Simulation summary

## rhombohedral S1 Se1 Zr1 (R3m, No. 160), sheet, 1L
PBE+D3(BJ) results
remark: doubtful
electron affinity (EA): 5.68 eV

## orthorhombic Mo3 Re1 S8 (Pmm2, No. 25)
PBEsol results
density of states within about 0.4 eV of the Fermi energy: 0.237 states/eV per atom

## rock-salt CdSe (110) surface, 8.0 Å thin film
LDA results
workfunction: 5.16 eV

## monoclinic Al1 Ga3 In2 N12 Sc4 Y2 (C2, No. 5)
MACE-MPA-0 (machine-learned potential) results
highest Gamma-point phonon wavenumber of the calculated cell: 589.1 1/cm
excess enthalpy over a mechanical mixture of C2 YInSc₂Al₂N₆ and C2 YInSc₂Ga₂N₆: -4.593 meV per atom